Computed values

When the rhombohedral MgPdF6(01-12)/HfO2(010) [Pbca] heterointerface is calculated with r²SCAN+rVV10 with HSE06 band edges, the Ev(MgPdF6) - Ev(HfO2) is -1.63 eV and the Ec(MgPdF6) - Ec(HfO2) is -3.40 eV. When the GaSe(0001) [P63/mmc]/orthorhombic Cu2CdSiS4(010) heterointerface is calculated with r²SCAN+rVV10 with HSE06 band edges, the Ev(GaSe) - Ev(Cu2CdSiS4) is 0.41 eV and the Ec(GaSe) - Ec(Cu2CdSiS4) is -0.15 eV. When the tetragonal SrWO4(101)/hexagonal In2Se3(10-10) heterointerface is calculated with r²SCAN+rVV10 with HSE06 band edges, the Ev(SrWO4) - Ev(In2Se3) is -1.94 eV and the Ec(SrWO4) - Ec(In2Se3) is 2.15 eV. When the tetragonal AgInS2(110)/tetragonal AlGaAs2(100) [zincblende (110)] heterointerface is calculated with r²SCAN+rVV10 with dielectric-dependent hybrid r²SCAN band edges (remark: not checked against measurements), the Ev(AgInS2) - Ev(AlGaAs2) is -0.89 eV and the Ec(AgInS2) - Ec(AlGaAs2) is -0.99 eV. We ran r²SCAN+rVV10 with HSE06 band edges on R-3m NaN3(01-12) on P42/nmc HfO2(001) and found that its Ev(NaN3) - Ev(HfO2) is 0.89 eV and its Ec(NaN3) - Ec(HfO2) is -0.18 eV. When F-43m CdSe(110) on P-4m2 CdZnTe2(100) [zincblende (110)], fit 2 is calculated with HSE06 hybrid DFT (remark: not checked against measurements), the Ev(CdSe) - Ev(CdZnTe2) is -0.93 eV and the Ec(CdSe) - Ec(CdZnTe2) is -1.08 eV. When the tetragonal InGaAs2(100) [zincblende (110)]/tetragonal BaTiO3(100) heterointerface is calculated with r²SCAN+rVV10 with HSE06 band edges, the Ev(InGaAs2) - Ev(BaTiO3) is 2.56 eV and the Ec(InGaAs2) - Ec(BaTiO3) is -0.17 eV. When the cubic InP(100)/orthorhombic Sr3Sn2O7(100) heterointerface is calculated with r²SCAN+rVV10 with HSE06 band edges, the Ev(InP) - Ev(Sr3Sn2O7) is 2.44 eV and the Ec(InP) - Ec(Sr3Sn2O7) is -0.31 eV. We ran r²SCAN+rVV10 with HSE06 band edges on Fd-3m La2Zr2O7(110) on P-4m2 CdZnTe2(100) [zincblende (110)] and found that its Ev(La2Zr2O7) - Ev(CdZnTe2) is -2.48 eV and its Ec(La2Zr2O7) - Ec(CdZnTe2) is 1.53 eV. When the tetragonal ZnSnSb2(110)/tetragonal CuAlTe2(110) heterointerface, lattice match 3 is calculated with r²SCAN+rVV10 with dielectric-dependent hybrid r²SCAN band edges (remark: this method missed its lab check), the Ev(ZnSnSb2) - Ev(CuAlTe2) is 0.72 eV and the Ec(ZnSnSb2) - Ec(CuAlTe2) is -1.20 eV. We ran r²SCAN+rVV10 with HSE06 band edges on Fm-3m TbN(100) on P3121 AlAsO4(01-12) (remark: 4f levels left out) and found that its Ev(TbN) - Ev(AlAsO4) is 3.69 eV and its Ec(TbN) - Ec(AlAsO4) is -1.82 eV. When I-42d CdGeAs2(100) on P-4m2 InGaAs2(001) [zincblende (100)], fit 3 is calculated with r²SCAN+rVV10 with HSE06 band edges (remark: not checked against measurements), the Ev(CdGeAs2) - Ev(InGaAs2) is 0.02 eV and the Ec(CdGeAs2) - Ec(InGaAs2) is -0.08 eV.